Calculated properties

MoNb2Ge2 (P4/mbm) by r2SCAN => volume 16.2 Å³ per atom
Sc3BC (R-3m) by r2SCAN => net moment 0.00 μB per atom
LuHSe (P-6m2) by r2SCAN => density 9.02 g/cm³, energy above competing phases 25 meV/atom, cohesive energy 4.58 eV/atom
Be2Sc2YP2 (R-3m) by r2SCAN => volume 17.4 Å³ per atom
CdKGeF7 (C2) by r2SCAN => computed band gap 4.97 eV
HgOHF (P212121) by HSE06 => computed least direct gap 3.08 eV
CdSiP2 (Pmc21) by r2SCAN+rVV10 => energy of formation -0.22 eV per atom [experiment: CdSiP2 (I-42d): formation enthalpy = -108.8 kJ/mol]
SrTl2S2 (R-3m) by r2SCAN, averaged at 300 K => mean hole mass 0.43 mₑ
CoHfGe (Pnma) by r2SCAN => energy of formation -0.63 eV per atom
InCsF4 (P4/mbm) by r2SCAN => volume 18.6 Å³ per atom
Zr2Ge2SbTe (P4mm) by linear response in PBEsol => electron-phonon coupling λ 0.32
CaMg5Pd2 (Amm2) by PBEsol => volume 21.1 Å³ per atom